First-principles data

α-quartz SiO2 in P3221, Cr on Si's site, charge 0, spin 1, about C2 symmetry, nucleus: Si with 4 O at 1.61 to 1.62 Å, 3.13 Å from the atom with the most spin, mean of 2 alike, the higher in isotropic coupling's size of 2 such by r2SCAN on HSE06 geometries (remark: the isotropic part lacks core polarization) → isotropic ²⁹Si hyperfine coupling a -5.97 MHz, axial ²⁹Si hyperfine coupling b (A∥ = a + 2b) -0.83 MHz
Si-I, niobium interstitial, charge 0, spin 1/2, about C3v symmetry, nucleus: Si with 4 Si at 2.35 to 2.36 Å, 6.09 Å from the atom with the most spin, mean of 6 alike by hybrid DFT (HSE06) (remark: sensitive to the k-mesh; the isotropic part lacks core polarization) → isotropic ²⁹Si hyperfine coupling a -6.62 MHz, axial ²⁹Si hyperfine coupling b (A∥ = a + 2b) -0.49 MHz
Si2N2O in Cmc2_1, No. 36, iron at the silicon position, charge -2, spin 2, about C1 symmetry, nucleus: Si with 1 O at 1.65 Å and 3 N at 1.65 to 1.75 Å, 3.06 Å from the atom with the most spin by hybrid DFT (HSE06) (remark: the isotropic part lacks core polarization) → isotropic ²⁹Si hyperfine coupling a -2.22 MHz, axial ²⁹Si hyperfine coupling b (A∥ = a + 2b) -0.54 MHz
4H-SiC, complex formed by a fluorine interstitial and a silicon vacancy defect, 4H polytype, charge -2, spin 1/2, on the quasi-cubic site of Si, about Cs symmetry, nucleus: Si with 4 C at 1.83 to 1.90 Å, 1.83 Å from the atom with the most spin by DD-PBE0 on HSE06 geometries (remark: the isotropic part lacks core polarization) → isotropic ²⁹Si hyperfine coupling a 29.0 MHz, axial ²⁹Si hyperfine coupling b (A∥ = a + 2b) 0.98 MHz
zinc-blende SiGe in F-43m, N on Si's site, an ordered alloy, charge 0, spin 1/2, about Td symmetry, nucleus: Si with 4 Ge at 2.39 to 2.44 Å, 2.44 Å from the atom with the most spin, mean of 12 alike by DD-PBE0 on HSE06 geometries (remark: rough, as it's sensitive to the k-mesh; the isotropic part lacks core polarization) → isotropic ²⁹Si hyperfine coupling a -5.72 MHz, axial ²⁹Si hyperfine coupling b (A∥ = a + 2b) -0.87 MHz
β-Si3N4 in P63/m, Sb on N's site, charge +1, spin 1/2, on the N site with 3 Si at a mean 1.74 Å, about Cs symmetry, nucleus: Si with 3 N at 1.72 to 1.77 Å and 1 Sb at 2.41 Å, 2.41 Å from the atom with the most spin, mean of 2 alike by hybrid DFT (HSE06) (remark: this charge is never the stable one; the isotropic part lacks core polarization) → isotropic ²⁹Si hyperfine coupling a 8.28 MHz, axial ²⁹Si hyperfine coupling b (A∥ = a + 2b) -1.73 MHz